When an N atom (in C2H6N; bonded to 2 C, and to C of the surface) of reacted Sn(NMe2)4 (split into C7H21N3Sn (with CH3 from the slab, with no bond to the surface) and C2H6N (on Si)) on α-cristobalite SiO2(101) with 4.9 Si-CH3 per nm² (coverage 0.61 per nm²) is calculated with PBEsol ΔSCF on r2SCAN+rVV10 geometries (remark: its lab check passed, but had no case like this; other products may be lower), the N 1s binding energy (referenced to the vacuum level of the adsorbate-free surface, calibrated to one measured line) is 404.94 eV.

We ran PBEsol ΔSCF on r2SCAN+rVV10 geometries on a surface N atom (bonded to 2 H and Si, and to C of the adsorbate; 1.1 Å below the adsorbate-free surface's top heavy atom) beside reacted benzaldehyde (inserted into a surface Si-N bond) on amorphous Si3N4 slab terminated by NH2 (4.3 nm⁻²) and NH (4.3 nm⁻²) (surface concentration Γ = 0.86 nm⁻²) (remark: its lab check passed, but had no case like this; one small patch, and a learned potential made the glass; the surface is metastable, as it has a lower form; other products may be lower) and found that its N 1s binding energy (referenced to the vacuum level of the adsorbate-free surface, calibrated to one measured line) is 404.22 eV and its nitrogen 1s core-electron binding energy shift (ΔCEBE) from the same level in the substrate is 3.06 eV.